monoclinic HfO₂, substitutional calcium impurity at the hafnium site complexed with a substitutional tungsten impurity at the hafnium site, charge +1, spin 1/2, about C1 symmetry, nucleus: Ca with 7 O at 2.22 to 2.43 Å, part of the defect, 2.27 Å from the atom with the most spin
functional: hybrid DFT (HSE06)
remark: this charge is never the stable one; the isotropic part lacks core polarization
principal ⁴³Ca hyperfine coupling smallest in magnitude: -0.42 MHz
middle principal ⁴³Ca hyperfine interaction constant by absolute value: 1.22 MHz
principal ⁴³Ca hyperfine coupling largest in magnitude: 1.27 MHz

cubic Y2O3 [Ia-3], Ca on Y's site next to Zr on Y's site, charge +1, spin 1/2, on the Y site with 6 O at a mean 2.28 Å and the Y site with 6 O at a mean 2.28 Å, about C1 symmetry, nucleus: Ca with 6 O at 2.34 to 2.50 Å, part of the defect, 2.5 Å from the atom with the most spin
functional: hybrid DFT (HSE06)
remark: the isotropic part lacks core polarization
principal ⁴³Ca hyperfine coupling smallest in magnitude: -0.34 MHz
middle principal ⁴³Ca hyperfine interaction constant by absolute value: 1.19 MHz
principal ⁴³Ca hyperfine coupling largest in magnitude: 1.29 MHz